Simulation summary

## Hf<sub>4</sub>ZrSc<sub>3</sub>Al<sub>12</sub> intermetallic (space group P1, #1)
DFT-PBEsol results
DOS near E<sub>F</sub> (about ±0.4 eV): 0.652 states/eV per atom
enthalpy of mixing ΔH<sub>mix</sub> from the C2 end members HfZrAl<sub>3</sub> and HfScAl<sub>3</sub>: 4.873 meV atom⁻¹

## CdPb<sub>4</sub>STe<sub>4</sub> (11-20) surface (space group R-3m, #166), 8.8 Å slab
DFT-r2SCAN results
surface energy σ: 0.2 J/m²

## ZrBrCl (space group R3m, #160), isolated sheet, 3-layer
r2SCAN+D3(BJ) results
m<sub>e</sub>*: 0.87 m_0

## strontium copper bismuth sulfide (SrCuBiS<sub>3</sub>) (space group Cmcm, #63), Cu<sub>Sr</sub> (q = 0), supercell size: 36 atoms
DFT-PBEsol results
net spin magnetic moment per cell: 1 Bohr magnetons
largest local spin magnetic moment μ<sub>spin</sub>: 0.258 Bohr magnetons

## rubidium lithium aluminum hydride (Rb<sub>2</sub>LiAlH<sub>6</sub>) (space group P-3m1, #164), V<sub>Li</sub> (q = 0), 60-atom simulation cell, with respect to the elemental phases
BEEF-vdW results
remark: doubtful: it includes the strain energy of another functional's geometry
formation enthalpy: 2.9 eV

## CaCsSbCl<sub>6</sub> (11-20) surface (space group P312, #149), 3.5 Å slab
optPBE-vdW results
E<sub>vac</sub> − E<sub>CBM</sub>: 4.2 eV

## Na3CuHg2Ge2S8 (space group C2)
DFT-HSE06 results
calculated energy band gap: 1.7 eV

## SrAg2Al2 (space group I4/mmm), (100) surface, 8.7 Å film
DFT (LDA) results
remark: doubtful
DOS near E<sub>F</sub> (about ±0.2 eV): 0.630 states/eV per atom

## niobium rhenium sulfide (NbReS<sub>4</sub>) (space group P-1, #2)
r2SCAN+D3(BJ) results
a-axis length: 6.350 Å
b: 6.560 Å
c lattice constant: 6.594 Å

## Nb<sub>4</sub>Ti<sub>2</sub>CN<sub>5</sub> (space group P1, #1), V<sub>Nb</sub> (q = 0) (site 1 of 4), 36-atom simulation cell, with respect to the elemental phases
DFT-HSE06 results
remark: doubtful: it includes the strain energy of another functional's geometry
formation enthalpy: 1.4 eV

## cesium chromium fluoride (Cs<sub>3</sub>CrF<sub>6</sub>) (space group Fm-3m, #225)
DFT-r2SCAN results
magnetic moment per atom: 0.3 μB per atom

## Ni3AgCu2Sn2 (space group P-4m2), Pt substituting for Ag, 1 in 4
SCAN+rVV10 results
DOS near E<sub>F</sub> (about ±0.4 eV): 0.491 states/eV per atom

## cadmium sulfide (CdS) (space group Pmmn, #59), (010) surface plane, 12.7 Å slab
TASK results
calculated energy band gap: 2.9 eV
experiment: bulk CdS (phase not stated): band gap = 2.4 eV (bulk macrocrystals)

## TiSnS3Se (space group Imm2), Sb substituting for Se, 1 in 6
DFT-r2SCAN results
substitutional energy: 1.3 eV

## niobium zinc aluminum carbide (Nb<sub>4</sub>ZnAlC<sub>2</sub>) (space group P-6m2, #187), Ta<sub>Nb</sub> (site 1 of 2), 1 out of 16
DFT-r2SCAN results
substitutional energy: 0.0 eV

## Mg5AgIn4 (space group P4/mmm), neutral Ag vacancy, 40-atom cell, from the pure elements
DFT-PBEsol results
formation enthalpy: 0.7 eV

## titanium aluminum oxide (Ti<sub>3</sub>AlO) (space group Cmcm, #63), (110) surface plane, 11.6 Å slab
WC results
WF: 2.9 eV

## ordered Ge<sub>1.75</sub>Si<sub>1.25</sub>C (space group P1, #1), B<sub>C</sub> (site 1 of 4), 1 out of 8
DFT (LDA) results
DOS near E<sub>F</sub> (about ±0.4 eV): 0.115 states/eV per atom

## Sn<sub>2</sub>HfS<sub>3</sub>Se<sub>3</sub>, Sn<sub>Se</sub> (q = 0) (next to 2 Hf and 1 Sn) in a sheet, supercell size: 27 atoms
DFT-HSE06 results
remark: doubtful
E<sub>vac</sub> − E<sub>CBM</sub>: 5.2 eV

## RbEuS2 (space group R-3m)
DFT-HSE06 results
DOS near E<sub>F</sub> (about ±0.4 eV): 0.022 states/eV per atom
spin polarization near the Fermi level: 98.84 %
largest local spin magnetic moment μ<sub>spin</sub>: 6.145 Bohr magnetons

## barium lutetium oxide (Ba<sub>3</sub>Lu<sub>2</sub>O<sub>6</sub>) (space group I4/mmm, #139), (101) surface plane, 8.4 Å slab
r2SCAN+rVV10 results
calculated energy band gap: 3.0 eV

## hafnium zirconium cobalt arsenide (HfZrCoAs), (100) surface slab, around 10 Å in thickness, indices relative to the ordered structure's axes, outermost As exchanged for Bi
optPBE-vdW results
DOS near E<sub>F</sub> (about ±0.2 eV): 0.791 states/eV per atom

## Fr2Se, (110) film, about 15 Å thick
DFT-HSE06 results
E<sub>vac</sub> − E<sub>CBM</sub>: 1.6 eV

## zirconium nickel silicide (ZrNiSi<sub>2</sub>) (space group Cmcm, #63), Al<sub>Ni</sub>, 1 out of 8
DFT-r2SCAN results
substitutional energy: 3.4 eV

## lanthanum palladium silver germanide (La<sub>2</sub>PdAgGe<sub>2</sub>) (space group P-6m2, #187), Au<sub>Ag</sub>, 25% Au substitution
r2SCAN+SOC results
remark: doubtful
DOS near E<sub>F</sub> (about ±0.4 eV): 0.556 states/eV per atom

## FePt<sub>6</sub> intermetallic (space group Immm, #71)
PBEsol+DMFT results
calculated energy band gap: 0.0 eV

## indium gallium aluminum phosphide (In<sub>3</sub>GaAl<sub>3</sub>P<sub>7</sub>) (space group R3m, #160), Sn<sub>In</sub> (site 1 of 3), 1 out of 9
DFT-HSE06 results
calculated widest band gap in the vicinity of the Fermi level: 1.680 eV
calculated occupied-unoccupied gap: 0.000 eV

## SbGaS<sub>2</sub>Te (space group Cc, #9), Se<sub>Te</sub>, 1 out of 6
DFT (LDA) results
remark: doubtful: it includes the strain energy of another functional's geometry
substitutional energy: -0.2 eV

## ThZrTiO6 (space group Cm)
DFT-r2SCAN results
V/N: 14 A^3/atom

## ordered ScSe<sub>0.8</sub>S<sub>0.2</sub> (space group Immm, #71), V<sub>Sc</sub> (q = 0) (site 3 of 3), supercell size: 30 atoms
DFT-r2SCAN results
mean outward displacement of first-shell atoms from the defect site: 0.006 Å
max. displacement of host atoms: 0.096 Å

## Au2Cu4MgZn (space group C222)
OFR2 results
DOS near E<sub>F</sub> (about ±0.4 eV): 0.291 states/eV per atom

## TiTaNbCo<sub>9</sub> intermetallic (space group Amm2, #38), V<sub>Co</sub> (q = 0) (next to 8 Co, 2 Nb and 2 Ta), supercell size: 24 atoms
DFT-r2SCAN results
DOS near E<sub>F</sub> (about ±0.4 eV): 0.695 states/eV per atom
spin polarization near the Fermi level: -77.28 %
net spin magnetic moment per cell: 11.81 Bohr magnetons
largest local spin magnetic moment μ<sub>spin</sub>: 1.424 Bohr magnetons